Computed values

When AlInPSb in P-4m2, No. 115 is calculated with mBEEF, the mean electron mass is 0.13 m_e.
When In2Se in C2/m is calculated with DFT-HSE06, the density of states within about 0.2 eV of the Fermi level is 0.122 states/eV per atom.